4H-BaRuO3 by DFT (r2SCAN) => ⟨ε_2^inter⟩ (λ = 800–2500 nm) 9.5, mean absorption cross section per unit volume of a small sphere in water at wavelengths from 700 to 1350 nm 15.1 μm² per μm³, mean absorption cross section per unit volume of a small sphere in water at wavelengths from 400 to 700 nm 7.3 μm² per μm³
tetragonal Na8PdGa (space group P4/nmm) by DFT (r2SCAN) => ⟨ε_2^inter⟩ (λ = 800–2500 nm) 8.5, mean absorption cross section per unit volume of a small sphere in water at wavelengths from 700 to 1350 nm 2.4 μm² per μm³, mean absorption cross section per unit volume of a small sphere in water at wavelengths from 400 to 700 nm 108.2 μm² per μm³
cubic Ca7MgPd (space group F-43m) by DFT (r2SCAN) => ⟨ε_2^inter⟩ (λ = 800–2500 nm) 30.5, mean absorption cross section per unit volume of a small sphere in water at wavelengths from 700 to 1350 nm 5.2 μm² per μm³, mean absorption cross section per unit volume of a small sphere in water at wavelengths from 400 to 700 nm 70.1 μm² per μm³
monoclinic Sc6SeS4 (space group C2/m) by DFT (r2SCAN) => ⟨ε_2^inter⟩ (λ = 800–2500 nm) 40.2, mean absorption cross section per unit volume of a small sphere in water at wavelengths from 700 to 1350 nm 5.2 μm² per μm³, mean absorption cross section per unit volume of a small sphere in water at wavelengths from 400 to 700 nm 43.3 μm² per μm³